wurtzite gallium mononitride (space group P6_3mc), Mn_Ga-Sn_Ga complex, charge 0, spin 5/2, about C1 symmetry, nucleus: Ga with 4 N at 1.90 to 1.96 Å, 3.14 Å from the atom with the most spin | r2SCAN on HSE06 geometries | ⁶⁹Ga quadrupolar coupling constant C_Q: -11.3 MHz | N↑ − N↓ in the atom's Voronoi cell: 0.012 electrons
β-gallia, Ca_Ga-Cl_O complex, charge +2, spin 1, on the Ga site with 4 O at a mean 1.84 Å and the O site with 3 Ga at a mean 1.91 Å, about C1 symmetry, nucleus: Ga with 6 O at 1.88 to 2.07 Å, 3.89 Å from the atom with the most spin | r2SCAN on HSE06 geometries | ⁶⁹Ga quadrupolar coupling constant C_Q: -27.0 MHz | N↑ − N↓ in the atom's Voronoi cell: -0.010 electrons